| Formula | Symmetry | Method | ΔE_f [eV per atom] |
|---|---|---|---|
| RbY2CuS4 | Cmcm | r²SCAN | -1.92 |
| Nb3TcH8 | Pm-3m | r²SCAN | -0.20 |